BeNaAgSiSe₄ in C2 by HSE → density 4.357 g/cc, mean nearest-neighbor separation 2.355 Å, a-axis length 8.668 Å, cell length b 28.74 Å, c-axis length 6.185 Å, β (conventional cell) 134.1 deg
CFN in I4mm by r2SCAN+D3(BJ) (remark: without LO-TO splitting) → ω_max(Γ) 2359 cm^-1
YZrNO2 in I212121 by r²SCAN → CBM effective mass 0.59 m_0
Co₃Pt in P6̄m2 by GGA-PBEsol → mean atomic volume 11.9 Å³ per atom